First-principles data

Sb2 Se2 Te1 (space group R3m) was studied in r²SCAN+rVV10 (remark: without LO-TO splitting), where its highest-frequency Γ mode without LO–TO splitting equals 195 cm⁻¹.
Within r²SCAN+rVV10, Ag2 Ba1 S2 Se2 Si1 (space group C2) (remark: without LO-TO splitting) is found to have a highest-frequency Γ mode without LO–TO splitting of 505 cm⁻¹.
Within DFT-r2SCAN, Cr2 Mg1 Se6 Sn1 (space group R3) (remark: without LO-TO splitting) is found to have a highest-frequency Γ mode without LO–TO splitting of 268 cm⁻¹.
Al1 Ca3 Sb3 (space group Pnma) was studied in r²SCAN+rVV10 (remark: without LO-TO splitting), where its highest-frequency Γ mode without LO–TO splitting equals 307 cm⁻¹.
Within DFT-r2SCAN, O7 P2 Pd1 Sr1 (space group Imma) (remark: has imaginary modes; without LO-TO splitting) is found to have a highest-frequency Γ mode without LO–TO splitting of 1237 cm⁻¹.
Within DFT-r2SCAN, Dy2Zn(SO4)2(TeO3)2 (space group P-1) (remark: without LO-TO splitting) is found to have a highest-frequency Γ mode without LO–TO splitting of 1165 cm⁻¹.
cubic Ca<sub>4</sub>Al<sub>6</sub>O<sub>12</sub>(SO<sub>4</sub>) was studied in DFT-r2SCAN (remark: has imaginary modes; without LO-TO splitting), where its highest-frequency Γ mode without LO–TO splitting equals 1144 cm⁻¹.
Within r²SCAN+U, Ba1 O6 V1 W1 (space group C2) (remark: has imaginary modes; without LO-TO splitting) is found to have a highest-frequency Γ mode without LO–TO splitting of 805 cm⁻¹.
Within r²SCAN+U, Ni1 O3 Pd1 (space group R-3) (remark: without LO-TO splitting) is found to have a highest-frequency Γ mode without LO–TO splitting of 616 cm⁻¹.
Co1 Mg30 Ni1 O32 (space group P4/mmm) was studied in r²SCAN+U (remark: without LO-TO splitting), where its highest-frequency Γ mode without LO–TO splitting equals 631 cm⁻¹.
Within r²SCAN+rVV10, Al1 P1 Te4 (space group P-42c) (remark: without LO-TO splitting) is found to have a highest-frequency Γ mode without LO–TO splitting of 382 cm⁻¹.
Within DFT-r2SCAN, O9 Si3 Sn1 Sr1 (space group P-6c2) (remark: without LO-TO splitting) is found to have a highest-frequency Γ mode without LO–TO splitting of 1120 cm⁻¹.
Within DFT-r2SCAN, B1 Ba1 Li1 O3 (space group P2<sub>1</sub>/c) (remark: without LO-TO splitting) is found to have a highest-frequency Γ mode without LO–TO splitting of 1294 cm⁻¹.
Within DFT-r2SCAN, Ca3 Gd4 O9 (space group R3) (remark: without LO-TO splitting) is found to have a highest-frequency Γ mode without LO–TO splitting of 642 cm⁻¹.
Within r²SCAN+rVV10, Rb2AgSb (space group Cmcm) (remark: without LO-TO splitting) is found to have a highest-frequency Γ mode without LO–TO splitting of 192 cm⁻¹.
Within r²SCAN+rVV10, Ga1 In1 Se4 Zn1 (space group I-4) (remark: without LO-TO splitting) is found to have a highest-frequency Γ mode without LO–TO splitting of 252 cm⁻¹.
Cl9 Nb3 Rb2 (space group C2/m) was studied in r²SCAN+rVV10 (remark: without LO-TO splitting), where its highest-frequency Γ mode without LO–TO splitting equals 358 cm⁻¹.
Within r²SCAN+rVV10, Cd3 Mn2 Te5 (space group I-4m2) (remark: without LO-TO splitting) is found to have a highest-frequency Γ mode without LO–TO splitting of 198 cm⁻¹.
Within r²SCAN+U, F6 Ga1 In1 Mn1 (space group P312) (remark: without LO-TO splitting) is found to have a highest-frequency Γ mode without LO–TO splitting of 508 cm⁻¹.
Within r²SCAN+U, Fe1 O6 W1 Zn2 (space group P1) (remark: without LO-TO splitting) is found to have a highest-frequency Γ mode without LO–TO splitting of 814 cm⁻¹.
Within r²SCAN+rVV10, In1 Sb1 Se3 (space group Pnma) (remark: without LO-TO splitting) is found to have a highest-frequency Γ mode without LO–TO splitting of 223 cm⁻¹.
Within DFT-r2SCAN, Cu2 Np1 S4 Tl2 (space group C2/m) (remark: without LO-TO splitting) is found to have a highest-frequency Γ mode without LO–TO splitting of 301 cm⁻¹.
Within DFT-r2SCAN, Be2 S1 Se1 (space group P-4m2) (remark: without LO-TO splitting) is found to have a highest-frequency Γ mode without LO–TO splitting of 634 cm⁻¹.
Ga1 Ni2 Y2 (space group Immm) was studied in DFT-r2SCAN (remark: without LO-TO splitting), where its highest-frequency Γ mode without LO–TO splitting equals 205 cm⁻¹.